Simulation summary

| Formula | Space group | Functional | Formation energy per atom [eV atom⁻¹] |
|---|---|---|---|
| Sr3Ca5Mn8O23 | Pm, #6 | r2SCAN+U | -2.53 |